{"formula": "wurtzite Al0.75Sc0.25N co-doped with Mg on 2.08% of cation sites and O on 2.08% of anion sites", "case": "stress-free, single Al35Sc12MgN47O special quasirandom structure, lowest-barrier path found without constraints for polarization reversal in 48 formula units", "xc": "HSE06 on r²SCAN+rVV10 geometries", "calculated bandgap energy (at the transition state) [eV]": 3.9}
{"formula": "rs-GaN with 8.33 cation% Li and 8.33 cation% Nb", "case": "fully relaxed, single Ga40Li4Nb4N48 SQS", "xc": "HSE06 on r²SCAN+rVV10 geometries", "remark": "this method missed its lab check", "calculated bandgap energy (counting any defect levels) [eV]": 2.5}
{"formula": "Y,Ta-codoped polar orthorhombic HfO2 (Pca2₁) with 12.5% Y and 12.5% Ta on the cation sites", "case": "fully relaxed, single Hf24Y4Ta4O64 SQS", "xc": "GGA-PBEsol", "remark": "not checked against measurements", "calculated bandgap energy (counting any defect levels) [eV]": 3.6}
{"formula": "(Ba, Nb) co-doped monoclinic ZrO2 (P21/c) with 3.12% Ba and 6.25% Nb on the cation sites", "case": "fully relaxed, single Zr29Nb2BaO64 SQS", "xc": "HSE06", "remark": "not checked against measurements", "calculated bandgap energy (counting any defect levels) [eV]": 4.4}
{"formula": "wurtzite Al0.67Sc0.33N with Ga on 16.7% of the cation sites", "case": "(0001) film at -1% biaxial strain, one quasi-random Al24Sc16Ga8N48 cell, uniform polarization reversal through the layered hexagonal structure", "xc": "HSE06 on r²SCAN+rVV10 geometries", "calculated bandgap energy (at the transition state) [eV]": 2.8}
{"formula": "lanthanum-doped wurtzite GaN (16.7% of cation sites)", "case": "(0001) film, +1% biaxial strain, one Ga40La8N48 SQS", "xc": "GGA-PBEsol", "remark": "the same calculation in HSE06 missed its lab check", "calculated bandgap energy (counting any defect levels) [eV]": 1.2}
{"formula": "polar orthorhombic (Pca21) ZrO2 with Ca on 3.12% of the cation sites and compensating vacancies on 1.56% of the O sites", "case": "epitaxial constraint: polar phase (111), biaxial strain +3%, orientation of lowest energy for this phase, 1 SQS, Zr31CaO63", "xc": "HSE06 on r²SCAN+rVV10 geometries", "remark": "not checked against measurements", "calculated bandgap energy (counting any defect levels) [eV]": 5.1}
{"formula": "Al,Ta-codoped polar orthorhombic Hf0.5Zr0.5O2 (Pca2₁) with 3.12% Al and 3.12% Ta on the cation sites", "case": "stress-free, single Hf15Zr15AlTaO64 special quasirandom structure, lowest-barrier path found without constraints for polarization reversal in 32 formula units", "xc": "HSE06 on r²SCAN+rVV10 geometries", "calculated bandgap energy (at the transition state) [eV]": 5.6}